DFT results

transition-state theory on r²SCAN+rVV10 gives the reaction O-H* + Hf(OtBu)4 → O-Hf(OtBu)3* + tBuOH (Hf(OtBu)4 = tetrakis(tert-butoxo)hafnium) at a full inhibitor layer of (dimethylamino)trimethylsilane (bound by SiMe3(NMe2) + H* → SiC3H9* + C2H7N; 2.8 per nm²), less one molecule per cell, on a-SiO2 slab with 4.1 surface OH per nm² (1.45 nm² slab cell, gas phase at 10 Pa) (remark: not checked against measurements; one patch of a glass that a learned potential made; the slab has a lower form; with estimated vibrations) an E_a(from adsorbed state, 250 °C) in the Arrhenius rate law of 0.57 eV, a log10 of the forward prefactor in s⁻¹ at 250 °C, with the adsorbed state as the initial state of 10.7, a log10 of the first-order rate constant for reaction of the adsorbed species, in s⁻¹, at 250 °C of 5.2, a log k_b (base 10, backward reaction, s⁻¹) at 250 °C of 6.4, an Arrhenius-form activation energy for release of the gaseous product from the surface at 250 °C of 0.58 eV and a base-10 logarithm of the Arrhenius A factor for release of the gaseous product from the surface, in s⁻¹, at 250 °C of 15.4.